Simulation summary

crystal  case  functional  remark  net growth per cycle (GPC) of Pt at 400 °C [atoms/nm²]
Pt deposition on the (111) face of Pt via thermal ALD half-cycles of Pt(acac)2 and N2H4  doses: 10 Pa for 2 s then 100 Pa for 10 s, with 5 s purges, acac: acetylacetonate  a mean-field microkinetic model on rev-vdW-DF2 (worse than guessing on published processes)  this model missed its lab check; the model has no sink for the precursor's carbon, so any that stays limits growth; self-limited growth  1.6